Calculated properties

PBEsol gives GeSiC2 (P3m1) (+2% biaxial strain in the (0001) plane) a mean atomic volume of 11.5 Å³ per atom. LDA predicts that TiZrCN (P4/mmm) (+3% uniaxial strain along [100]) has a mean atomic volume of 11.1 Å³ per atom. BLYP gives TiSiO₄ (titanium orthosilicate) (No. 216) (external pressure of 2 GPa) a mean atomic volume of 21.1 Å³ per atom. PBE0 predicts that rock-salt lanthanum phosphide (No. 225) (+1.2% (001) biaxial strain) (remark: doubtful: the step to a band edge, which was taken from another method's bands, may not hold here) has a computed band gap of 0.80 eV. PBE predicts that NiSi₂ (nickel disilicide) (No. 225) (+0.75% [001]/[110] shear strain) has a computed band gap of 0.00 eV. PBE predicts that Ge₃Si₃N₈ (No. 6) (+2% (100) biaxial strain) has a computed band gap of 2.66 eV. PBE+D3(BJ) predicts that InAgCl₄ (No. 12) (+0.75% (100) biaxial strain) has an elastic strain energy of 0.387 meV atom⁻¹ and an average of the two in-plane principal stresses (tension taken as positive) of 0.430 GPa. r2SCAN+rVV10 gives ZnSiP₂ (zinc silicon phosphide) (No. 156) a mean atomic volume of 19.0 Å³ per atom.